Q: What does PET-OMat-S+D3(BJ) (machine-learned potential) give for a nanosheet of In3GaTe2Se2 (Cm) (1 layer)?
A: The formation enthalpy is -0.31 eV atom⁻¹.

Q: What does SevenNet-0 (machine-learned potential) give for ScHgGaO4 (R3m)?
A: The formation enthalpy is -1.97 eV atom⁻¹.

Task: estimate the r2SCAN result for emplectite CuBiS2.
Answer: formation enthalpy -0.38 eV atom⁻¹
As measured, it has a formation enthalpy of -138.2 kJ/mol (298 K, EMF).

Q: What does PBE give for CoAu3 (Pm-3m) (remark: not the ground state)?
A: The formation enthalpy is 0.22 eV atom⁻¹.

Q: What does SevenNet-0 (machine-learned potential) give for MnCo3Pt2Ni2 (C2/m)?
A: The formation enthalpy is -0.06 eV atom⁻¹.

Q: What does AM05 give for GeSi2N4 (Cc) (remark: doubtful: it includes the strain energy of another functional's geometry)?
A: The formation enthalpy is -0.71 eV atom⁻¹.

Task: estimate the LDA result for BeGeAs2 (R3m).
Answer: formation enthalpy -0.08 eV atom⁻¹

Task: estimate the SevenNet-0 (machine-learned potential) result for Ba3Sr3Pb2SO (I-42m).
Answer: formation enthalpy -1.23 eV atom⁻¹

Q: What does SevenNet-0 (machine-learned potential) give for Rb4Cl3F (Pm-3m)?
A: The formation enthalpy is -2.12 eV atom⁻¹.

Q: What does MS2 give for Ba2CaPbO (P4/mmm) (remark: doubtful: it includes the strain energy of another functional's geometry)?
A: The formation enthalpy is -1.41 eV atom⁻¹.

Q: What does PET-MAD-S 1.6 (machine-learned potential) give for w-BN (P6_3mc)?
A: The formation enthalpy is -1.34 eV atom⁻¹.
In the lab, it shows a formation enthalpy of -262 kJ/mol (w-BN (wurtzitic), 298 K, derived from measured w-BN to h-BN transformation enthalpy, differential scanning calorimetry).

Task: estimate the PET-OMAD-S (machine-learned potential) result for Ta2WMo2 (C2/m).
Answer: formation enthalpy -0.08 eV atom⁻¹